Simulation summary

According to r2SCAN+rVV10, the ligand transfer F* + BBr3 → Br* + BFBr2, which hands Br to a top Al atom (originally bonded to 3 O and 3 F) on (0001) surface of fluorinated α-Al2O3, 15.3 F atoms/nm² (lateral cell area of 1.37 nm²) (remark: a surface atom is also pulled from its site; the product has a lower form) has a bond length of the newly formed Br–Al bond in the product state of 2.20 Å.